Crystal & Space group & System & Functional & Remark & Result \\
\hline
amorphous Ga2O3 & - & O atom (bonded to 3 Ga at 1.85 to 2.00 Å) (the higher in coupling of 2 such), defect-free, quenched sample 3 & HSE06 on r2SCAN geometries & such values missed their lab check; a learned potential made the glass & ¹⁷O quadrupolar coupling constant C_Q 6.09 MHz \\
barium copper arsenide (BaCu$_{2}$As$_{2}$) & #139 & r2SCAN-relaxed structure & hybrid DFT (HSE06) & - & resistivity–mean free path product for transport along a, constant-λ approximation 13.6 ×10⁻¹⁶ Ω m²; ρ₀λ product along c (constant mean free path approximation) 28.4 ×10⁻¹⁶ Ω m²; resistivity scaling figure of merit ρλ (constant-λ approximation, from orientation-averaged σ) 16.4 ×10⁻¹⁶ Ω m² \\
tetragonal (P42/nmc) Hf0.5Zr0.5O2 with Mn on 3.12% of the cation sites and compensating vacancies on 1.56% of the O sites & - & stress-free, one quasi-random Zr16Hf15MnO63 cell & DFT (LDA) & the same calculation in r2SCAN+rVV10 missed its lab check & average clamped static dielectric constant 45.4; smallest principal value of ε$_{r}$^S (static) 20.3; intermediate principal value of the clamped static dielectric tensor 55.6; maximum principal value of the clamped static dielectric tensor (constant strain) 60.1 \\
amorphous oxide with a metal composition of In:Ga:Zn = 3:2:1 & - & O atom (bonded to 3 In; to 4 In without the defect; 2.10 Å from the defect) at an O vacancy (charge +2; the missing O was bonded to 2 In and 1 Zn; nearest metals In at 2.3 Å, In at 2.6 Å, Zn at 2.8 Å, Ga at 2.9 Å and Ga at 3.4 Å) & LAK on r2SCAN geometries & such values missed their lab check; a learned potential made the glass & ¹⁷O quadrupolar coupling constant C_Q 4.62 MHz \\
the reaction CH3NCH2* → CH3NCH* + H* on Si-terminated TaSi2(10-12) & - & - & RPBE//rev-vdW-DF2 & not checked against measurements & ΔE$_{r}$ (each adsorbed species calculated separately) 0.23 eV \\
bilayer α-In$_{2}$Se$_{3}$ with AbBcA BaCcB stacking (tetrahedral sides facing away from each other) & - & stacking sequence read from the bottom up, capital letters denote anions & r2SCAN+rVV10 & not checked against measurements; a layer's own planes slip at some shifts, so it may keep its form only by symmetry & vertical distance between the nearest atomic planes of adjacent layers 3.073 Å; ΔV (top vacuum − bottom vacuum) 17.6 mV; interlayer C-mode frequency (rigid-layer approximation) 12.3 cm⁻¹; interlayer breathing mode of rigid layers 21.3 cm⁻¹; average electrostatic potential at the top-layer atoms relative to the bottom-layer atoms 17.2 mV; interlayer electron transfer (bottom to top) -0.66 ×10¹² cm⁻² \\
monoclinic HfO$_{2}$ & - & interstitial ruthenium ($\mathrm{Ru_{i}}$), total spin moment of 2 μB in the +4 charge state and 1 μB in the +3 charge state & DD-r2SCAN & an unsure charge correction & E(4+/3+) - E$_{VBM}$ 1.38 eV; E$_{CBM}$ - E(4+/3+) 5.20 eV \\
the gas-phase reaction Hf(CH3)2Cp2 + B(OH)(OSiH3)2 → Hf(OB(OSiH3)2)(CH3)Cp2 + CH4 & - & second reactant: a molecular model of boron's hydroxyl; surface modeled: silica & ωB97X-D3(BJ) & - & length of the newly formed Hf–O bond in the first product 1.99 Å; Mayer's bond order for the new hafnium-oxygen bond in the first-listed product 0.87; Hirshfeld charge of Hf in the first product 0.59 e; H-C bond length in the second product (bond formed by the reaction) 1.10 Å; H-C Mayer BO (bond formed, product 2) 1.00 \\
loss of NCO from SbH$_{2}$(NCO) to give SbH$_{2}$ in the gas phase & - & - & ωB97M-V//ωB97X-D3(BJ) & not checked against measurements & bond cleavage energy at 0 K 3.13 eV \\
Rb$_{5}$Cd$_{2}$Tl$_{11}$ intermetallic & #38 & r2SCAN-optimized geometry with lattice parameters a < c < b & HSE06 + Boltzmann transport with a constant mean free path & the same calculation in r2SCAN missed its lab check; it may really have a gap in this method; may not be converged; so anisotropic that a polycrystal's value can lie far from the mean; numerically unsure, as it hardly conducts in one direction & ordinary R$_{H}$ (B ∥ a, B → 0, 295 K) 98.8 ×10⁻¹⁰ m³/C; weak-field ordinary Hall coefficient at 295 K with the magnetic field along the b axis 53.4 ×10⁻¹⁰ m³/C; low-field ordinary R$_{H}$ (295 K, H ∥ c) 73.4 ×10⁻¹⁰ m³/C; low-field ordinary Hall constant at 295 K, averaged over field directions (positive if hole-like) 75.2 ×10⁻¹⁰ m³/C \\
2H-MoS$_{2}$ & - & interstitial chlorine ($\mathrm{Cl_{i}}$), using elemental reference phases for the atomic chemical potentials & r2SCAN+rVV10 with HSE06 band edges & a lower state may be missing; not converged with the cell's size; not checked against measurements & formation energy ΔE$_{f}$ with the Fermi level at the center of the bandgap 2.51 eV; equilibrium charge state for a mid-gap Fermi level -1 e \\
Si-I & - & vacancy next to carbon on a lattice site (VSi–CSi), charge -1, Cs symmetry, local vibrational mode: the 2nd highest of 2 & DFT (r2SCAN) & - & fraction of the mode's kinetic energy localized on the defect's C atom 0.81; squared amplitude of the normalized mass-weighted eigenvector on a Si atom 1.87 Å from the defect C 0.12; fraction of the mode's kinetic energy on a Si atom 1.86 Å from the defect's C atom (larger fraction of 2 such atoms) 0.04; mode KE fraction on one Si at 1.86 Å from defect C (lower of 2 values) 0.04; angle of the mode eigenvector to a ⟨111⟩ axis at the defect's carbon atom 20 ° \\
amorphous oxide with a metal composition of In:Ga:Zn = 1:3:2 & - & O atom (neighbours Ga at 1.85 Å (which has 4 O), Ga at 1.85 Å (3 O), Zn at 1.98 Å (4 O); 2.8 Å from the defect) at an O vacancy holding one H (charge 0; as H on metal; the missing O was bonded to 2 Ga and 1 Zn; nearest metals Ga at 1.7 Å, Zn at 2.0 Å, Ga at 2.8 Å, Ga at 3.3 Å and Ga at 3.3 Å) & DFT (r2SCAN) & not checked against measurements; a learned potential made the glass; it may ionize in a larger cell; this form is never the stable one in HSE06 & A$_{iso}$(¹⁷O) -79.0 MHz; principal value of A(¹⁷O) with the smallest magnitude -66.0 MHz; principal ¹⁷O HFCC (middle in magnitude) -67.0 MHz; largest-magnitude ¹⁷O A-tensor principal component -103 MHz \\
pristine TiN(100) & - & F atom (in C4F6; bonded to C; F-C 1.30 Å; one of 2 alike) of reacted octafluorocyclobutane (split into C4F6 (on Ti) and 2 × F (on Ti)), coverage = 0.86/nm2 & PBEsol ΔSCF on r2SCAN+rVV10 geometries & its lab check passed, but had no case like this; other products may be lower; a charge-transfer final state, so the main line may lie higher & BE(F 1s) relative to the Fermi edge with single-line experimental calibration 689.08 eV \\
a single Ru adatom at a B step (with a triangular microfacet) of Pt(111) & - & - & transition-state theory on PBEsol & the same calculation in r2SCAN+rVV10 missed its lab check on barriers & k$_{hop}$,down per path (T = 25 °C) 4.7 s⁻¹; k$_{hop}$,down per path (T = 100 °C) 1100 s⁻¹; k$_{hop}$,down per path (T = 250 °C) 570000 s⁻¹; k$_{hop}$,down per path (T = 400 °C) 1.8e+07 s⁻¹ \\
adsorbate-free Ru(0001) & - & O atom (in C9H9O3Ru; bonded to C; one of 3 alike) of the adsorbed product of the step Ru(dmbd)(CO)3 → C9H9O3Ru* + H* (Ru(dmbd)(CO)3 dissociates at a C-H bond of one of the diene's methyls; dmbd = 2,3-dimethylbutadiene), coverage = 0.99/nm2 & r2SCAN ΔSCF on r2SCAN+rVV10 geometries & its lab check passed, but had no case like this; the product may have lower forms; a charge-transfer final state, so the main line may lie higher & BE(O 1s) relative to the Fermi edge with single-line experimental calibration 533.40 eV \\